{"compound": "Pd-Ni compound PdNi2", "space_group": "Immm", "system": "no spin", "method": "GGA-PBE", "lattice constant a [Å]": 2.657, "lattice constant b [Å]": 3.528, "lattice constant c [Å]": 7.944, "density [g/cm³]": 9.980, "mean distance to the nearest neighbour [Å]": 2.545}
{"compound": "B2 W0.5Mo0.5", "system": "+1.5% biaxial strain in the (001) plane", "method": "GGA-PBE", "lowest optical phonon at the zone centre (negative if imaginary) [cm⁻¹]": 172.3}
{"compound": "InGaAsSb", "space_group": "R3m", "method": "GGA-PBEsol", "remark": "without LO-TO splitting", "top optical phonon [cm⁻¹]": 240}
{"compound": "copper indium aluminum oxide Cu2InAlO4", "space_group": "C2/m", "system": "+0.5% uniaxial strain along [100]", "method": "GGA-PBEsol", "remark": "doubtful", "hole mass (harmonic mean over directions) [m_e]": 2.975, "uniaxial stress, positive in tension [GPa]": 1.456}